Simulation summary

formula; space group; theory; result
LaTaGe3; P6_3/mmc; r²SCAN; DOS at the Fermi level (SOC included) 0.46 per eV per atom
Li3Ac2InPb4; P-4m2; r²SCAN; "interband imaginary permittivity ε″ at 3 eV 18; interband imaginary permittivity ε″ at 5 eV 5.1"
C16H12O5Zn; P2/c; r²SCAN+rVV10; "electron effective mass me* along the b direction 2.2 m₀; electron effective mass in a direction tilted 15 degrees from the perpendicular to the ab plane 5.0 m₀; electron effective mass at 15° from the a axis 7.7 m₀"
KAgUTe3; Cmcm; r²SCAN+rVV10; "number of 3p electrons per potassium atom in filled states 6.0; centre of gravity of the occupied K 3p states with respect to the top of the valence band -13.98 eV; number of 4d electrons per silver atom in filled states 9.8; centre of gravity of the occupied Ag 4d states with respect to the top of the valence band -4.23 eV; number of 6d electrons per uranium atom in filled states 2.5; number of 5f electrons per uranium atom in filled states 3.0"